DFT results

formula	case	functional	remark	result
AlH(EtCp) adsorbed on Al-terminated Ni2Al3(10-11)	-	rev-vdW-DF2	-	shortest bond from adsorbate Al to surface Al 2.54 Å; d_min(H–Al), adsorbate H to surface Al 1.71 Å; length of the longest C-C bond within the adsorbed species 1.53 Å; max. Al-C bond length (adsorbate) 2.35 Å; Al–H bond distance in the adsorbate 1.85 Å
Al(CH3)2Cl on Al-terminated ZrAl3(110) with the ZrAl₃-type (D0₂₃) structure	-	rev-vdW-DF2	some starts fell apart, so it may be short-lived	shortest bond from adsorbate Al to surface Al 2.71 Å; d_min(Al–Zr), adsorbate Al to surface Zr 2.90 Å; d_min(C–Al), adsorbate C to surface Al 2.15 Å; d_min(Cl–Al), adsorbate Cl to surface Al 2.38 Å; max. Al-C bond length (adsorbate) 2.29 Å; Al–Cl bond distance in the adsorbate 2.40 Å
(110)-oriented RuAl with Al(N(CH3)2)3Cl adsorbed on its Al/Ru-terminated surface	-	rev-vdW-DF2	-	shortest bond from adsorbate Al to surface Al 3.02 Å; d_min(Al–Ru), adsorbate Al to surface Ru 3.13 Å; d_min(N–Ru), adsorbate N to surface Ru 2.24 Å; d_min(N–Al), adsorbate N to surface Al 2.10 Å; max. Al-N bond length (adsorbate) 1.94 Å; max. C-N bond length (adsorbate) 1.49 Å
Al(N(CH3)2)2(dmap) adsorbed on Al-terminated NiAl(100)	dmap: 1-dimethylamino-2-propoxide	rev-vdW-DF2	-	shortest bond from adsorbate Al to surface Al 2.49 Å; d_min(O–Al), adsorbate O to surface Al 1.92 Å; d_min(N–Al), adsorbate N to surface Al 2.04 Å; length of the longest C-C bond within the adsorbed species 1.53 Å; Al–O bond distance in the adsorbate 1.93 Å; C–O bond distance in the adsorbate 1.46 Å